DFT results

At the HSE06 level, Ta4 W1 (No. 166) (-1.5% uniaxial strain along [11-20]) shows a mean atomic volume of 17 A^3/atom.

At the HSE06 level, Ag2 S2 Se1 Sn1 (No. 36) shows a calculated band-gap energy of 1.1 eV.

At the WC+SOC level, Mo1 Nb1 Pt1 Ru1 (No. 47) shows an average DOS within approximately ±0.2 eV of the Fermi level of 0.782 states/eV per atom and an avg. Fermi velocity v$_{F}$ of 5.448 10⁵ m/s.

According to HISS+SOC, Ge1 Ta1 (No. 43) has a calculated band-gap energy of 0.0 eV.

At the r2SCAN level, Ir5Ni (P4/mmm) (remark: without LO-TO splitting) shows an ω$_{max}$(Γ) of 254 cm⁻¹.

According to r2SCAN, tetragonal YC2 (I4/mmm) has a lattice parameter a of 3.676 Å, a lattice parameter c of 6.184 Å, a ρ of 4.487 g/cm3, a mean distance to the closest neighbouring atom of 1.677 Å, a shortest Y–X distance (X in the first shell) of 2.445 Å and a first-shell Y bond distance (max.) of 2.679 Å. When it is measured, a = 3.663, c = 6.171 Å (tetragonal) and the density is 4.58 g/cm³ (X-ray density).

At the PET-OMAD-S+D3(BJ) (machine-learned potential) level, ordered InP$_{0.2}$As$_{0.8}$ (No. 160) shows a lowest zone-center optical phonon frequency (negative if imaginary) of 30.04 cm⁻¹, a directionally averaged lattice thermal conductivity κ$_{L}$ at 300 K of 17.64 W/mK, a phonon thermal conductivity perpendicular to the c-axis at 300 K of 18.41 W/mK and a Tr(κ$_{L}$)/3 at 300 K with zero isotopic mass variance of 17.68 W/mK. In the lab, InP0.2As0.8 (alloy, F-43m) shows a thermal conductivity of 0.15 W/(cm K) (polycrystal, 300 K, melt-grown).

At the PBEsol level, Ca1 In4 O8 Sr1 (No. 216) shows a Hill shear modulus of 34.13 GPa, a Hill Young's modulus E$_{H}$ of 94.00 GPa, an elastic tensor component C$_{11}$ of 150.9 GPa, an elastic tensor component C$_{12}$ of 115.7 GPa and an elastic tensor component C$_{44}$ of 53.11 GPa.

At the LDA level, Au1 Cu1 Ge2 Sr1 (No. 119) shows a lowest zone-center optical phonon frequency (negative if imaginary) of 25.78 cm⁻¹.

According to r2SCAN, L12 Ni$_{3}$Co (+2.4% biaxial strain in the (001) plane) (remark: doubtful: the cells may be in different spin or electronic states, so their differences needn't come from the stated change) has a ρ of 9.102 g/cm3, a mean distance to the closest neighbouring atom of 2.452 Å, a shortest Co–X distance (X in the first shell) of 2.452 Å and a (001) out-of-plane strain of -3.670 %.

At the r2SCAN level, Ca1 Cu1 F1 Te1 (No. 129) (remark: doubtful) shows a hole conductivity effective mass (directional harmonic mean) of 0.539 m₀.

At the r2SCAN level, Mo4 Ta1 (No. 139) shows an ab-plane electron-phonon resistivity at 300 K of 4.742 uOhm cm, a phonon contribution to the c-axis resistivity at 300 K of 5.739 uOhm cm, an EPC constant λ of 0.218 and an electron mean free path at 300 K of 22.20 nm.

At the r2SCAN+SOC level, Fe1 Mg1 O2 (No. 141) shows a magnetization M of 1.0 μB/atom.

At the r2SCAN level, Cd1 Pb3 S4 (No. 221) shows a calculated band-gap energy of 0.0 eV.

According to r2SCAN, Cd2Fe3Si (R-3m) (+1.6% biaxial strain in the (0001) plane) has a magnetization M of 1.3 μB/atom.

At the LDA level, Co1 Ge1 Mn1 Zr1 (No. 216) (+3% biaxial strain in the (001) plane) (remark: without LO-TO splitting) shows an ω$_{max}$(Γ) of 251 cm⁻¹.